When Ti4ZrC4 (space group I4/m) is calculated with HSE06, the calculated band gap is 0.00 eV. When InNH2 (space group P3m1) is calculated with DD-RSH-CAM, the calculated band gap is 3.94 eV.